Calculated properties

O-site N with added H close to the a-SiO2/a-InGaZnO4 interface, d_int = 6.3 Å (in a-InGaZnO4, from interface #2); HSE06 hybrid DFT (remark: one site in one model; includes a wider rearrangement of the stack; an unsure charge correction; its depth differs with its charge; the passivant doesn't stay bonded at the defect; not checked against measurements); E_bind of H (isolated-atom reference, positive = stable against loss of the atom), same charge +5 with and without the atom: 3.59 eV; E_bind of H (isolated-atom reference, positive = stable against loss of the atom), same charge +4 with and without the atom: 3.47 eV; energy released on binding a free H atom, with the Fermi level at the valence-band maximum of amorphous InGaZnO4: 5.67 eV; binding energy Eb referenced to an isolated H atom, positive for a bound state, for the Fermi level at the middle of the amorphous InGaZnO4 band gap: 4.36 eV
As vacancy with added H near the interface of Al2O3 on cation-terminated In0.5Ga0.5As(001), 2.0 Å below interface 1 on the In0.5Ga0.5As side, top Al2O3/cation-terminated In0.5Ga0.5As(001) interface; HISS (remark: one site in one model; the passivant doesn't stay bonded at the defect; includes a wider rearrangement of the stack; its depth differs with its charge; not checked against measurements); E_bind of H (isolated-atom reference, positive = stable against loss of the atom), same charge +2 with and without the atom: 3.37 eV
Si dangling bond backed by N_2O, with added H, in the interface region of Si2N2O on a Si(001) substrate, d_int = 3.4 Å (in a-Si2N2O, from interface #2); HISS (remark: one site in one model; a lower structure may be missing; a form with H as a separate proton is probably lower; not checked against measurements); E_bind of H (isolated-atom reference, positive = stable against loss of the atom), same charge 0 with and without the atom: 3.80 eV; binding energy relative to an isolated H atom with the Fermi level at the Si valence band maximum (positive = bound): 1.81 eV
Ga-site Sn with added H close to the a-HfO2/a-InGa3Zn2O8 interface, d_int = 1.2 Å (in a-InGa3Zn2O8, from interface #1); HISS (remark: one site in one model; includes a wider rearrangement of the stack; its depth differs with its charge; not checked against measurements); E_bind of H (isolated-atom reference, positive = stable against loss of the atom), same charge 0 with and without the atom: 3.29 eV
Zn-site W with added H close to the a-HfO2/a-InGaZn4O7 interface, d_int = 2.7 Å (in a-InGaZn4O7, from interface #1); HISS (remark: one site in one model; includes a wider rearrangement of the stack; not checked against measurements); energy released on binding a free H atom, with the Fermi level at the conduction-band minimum of amorphous InGaZn4O7: 3.28 eV
Fe on Ga's site with added H near the interface of Al2O3 on GaN(0001), d = 3.4 Å into GaN, interface 1: Ga-polar GaN(0001)/Al2O3; HISS (remark: one site in one model; not checked against measurements); E_bind of H (isolated-atom reference, positive = stable against loss of the atom), same charge 0 with and without the atom: 2.13 eV; BE w.r.t. free H atom (positive = bound, midgap EF in GaN): 2.13 eV; energy cost of removing the bound H as a free atom with EF at the conduction band edge of GaN: 0.82 eV
H-decorated V_Si near the HfO2/Si(001) interface, top interface HfO2/Si(001), no. 1, 3.1 Å on the Si side; r2SCAN meta-GGA (remark: one site in one model; includes a wider rearrangement of the stack; the carrier is trapped on other atoms nearby; the passivant doesn't stay bonded at the defect; the defect moves or rebonds away from this site; its depth differs with its charge; not checked against measurements); E_bind of H (isolated-atom reference, positive = stable against loss of the atom), same charge +1 with and without the atom: 2.65 eV
Al on Ga's site with added H near the interface of amorphous Al2O3 on β-Ga2O3(-201), interface 1, 0.5 Å deep in β-Ga2O3; HISS (remark: one site in one model; not checked against measurements); binding energy (positive if bound) relative to a free H atom (Fermi level at the VBM of β-Ga2O3): 6.25 eV; binding energy (positive if bound) relative to a free H atom (Fermi level at mid-gap of β-Ga2O3): 3.57 eV; binding energy (positive if bound) relative to a free H atom (Fermi level at the CBM of β-Ga2O3): 0.89 eV
oxygen vacancy with incorporated hydrogen near the interface between amorphous ZrO2 and the amorphous Al2O3 beneath it, d_int = 5.4 Å (in a-ZrO2, from interface #1); r2SCAN meta-GGA (remark: one site in one model; a lower structure may be missing; the passivant doesn't stay bonded at the defect; not checked against measurements); E_bind of H (isolated-atom reference, positive = stable against loss of the atom), same charge +2 with and without the atom: 1.44 eV
Si dangling bond (backed by two Si and one O) with added H near the interface of Al-doped HfO2/SiO2 on Si(001), interface 4 (lower Si(001) face in contact with SiO2), 0.5 Å into the Si; r2SCAN meta-GGA (remark: one site in one model; a lower structure may be missing; the same calculation in HSE06 missed its lab check); E_bind of H (isolated-atom reference, positive = stable against loss of the atom), same charge 0 with and without the atom: 3.66 eV; binding energy relative to an isolated H atom with the Fermi level at the Si valence band maximum (positive = bound): 3.66 eV; binding energy relative to an isolated H atom with the Fermi level at Si midgap (positive = bound): 3.66 eV; Eb vs. free H atom (EF = EC of Si, positive if bound): 3.66 eV
C dangling bond (backed by three Si, a C adatom on the hollow site) with added H near the interface of SiO2 on the polar faces of 4H-SiC (model 3), depth 0.4 Å from interface 1 into amorphous SiO2, 4H-SiC Si face (0001); HSE06 hybrid DFT (remark: one site in one model; a lower structure may be missing; this method missed its lab check); E_bind of H (isolated-atom reference, positive = stable against loss of the atom), same charge 0 with and without the atom: 4.72 eV; E_bind of H (isolated-atom reference, positive = stable against loss of the atom), same charge -1 with and without the atom: 3.36 eV; Eb(H) (free-atom reference, EF = EV of 4H-SiC, positive if bound): 4.56 eV; H binding energy relative to the gas-phase atom (positive when bound, EF midway between the VBM and CBM of 4H-SiC): 4.72 eV; H removal energy referenced to the free atom at EF = Ev + Eg of 4H-SiC (positive if bound): 3.72 eV
oxygen vacancy with incorporated hydrogen near the interface between amorphous HfO2 and the amorphous Al2O3 beneath it, d_int = 0.1 Å (in a-Al2O3, from interface #1); HSE06 hybrid DFT (remark: one site in one model; a lower structure may be missing; the passivant doesn't stay bonded at the defect; not checked against measurements); E_bind of H (isolated-atom reference, positive = stable against loss of the atom), same charge +2 with and without the atom: 0.72 eV
Ga vacancy plus added H near the amorphous HfO2/amorphous InGaZnO4 interface, d_int = 1.0 Å (in a-InGaZnO4, from interface #1); HSE06 hybrid DFT (remark: one site in one model; includes a wider rearrangement of the stack; not checked against measurements); E_bind of H (isolated-atom reference, positive = stable against loss of the atom), same charge 0 with and without the atom: 4.19 eV; E_bind of H (isolated-atom reference, positive = stable against loss of the atom), same charge -1 with and without the atom: 2.56 eV
P on Si's site with added H near the interface of SiO2 on Si0.75Ge0.25(001) strained to Si, within Si0.75Ge0.25, 3.5 Å from interface no. 1; HISS (remark: one site in one model; not checked against measurements); E_bind of H (isolated-atom reference, positive = stable against loss of the atom), same charge +1 with and without the atom: 0.82 eV
O-site C complexed with added H near the boundary between amorphous Al2O3 and the (001) face of bixbyite In2O3, 6.2 Å from interface 1, on the bixbyite In2O3 side; HISS (remark: one site in one model; the defect moves or rebonds away from this site; an unsure charge correction; the passivant doesn't stay bonded at the defect; includes a wider rearrangement of the stack; its depth differs with its charge; not checked against measurements); E_bind of H (isolated-atom reference, positive = stable against loss of the atom), same charge +5 with and without the atom: 3.27 eV
S_Si–H complex near the Si(001)/Si3N4 interface, at a depth of 3.3 Å in the Si from interface 1; r2SCAN meta-GGA (remark: one site in one model; includes a wider rearrangement of the stack; not checked against measurements); E_bind of H (isolated-atom reference, positive = stable against loss of the atom), same charge 0 with and without the atom: 3.13 eV; Eb vs. free H atom (EF = EC of Si, positive if bound): 3.14 eV